## Zn₂SeO (No. 115)
PBEsol+U+D4 results
cell volume per atom: 16.1 Å³/atom

## CCl₃F₃Ge (No. 12), +1% uniaxial deformation along [100]
DD-r²SCANH results
calculated E_g (direct): 9.328 eV

## Sr₂Pt₆Si (No. 12), +3% uniaxial deformation along [100]
DFT (PBEsol) results
near-Fermi-level density of states (DOS, window half-width ≈ 0.2 eV): 0.334 states/eV per atom
strain-induced change in total energy: 7.801 meV/atom
stress along the uniaxial loading direction (positive for tension): 4.529 GPa

## Cs₄Mg₂Cd₂Sb₃As (No. 42), external pressure of 1 GPa
r2SCAN meta-GGA results
m_e*: 0.22 m_0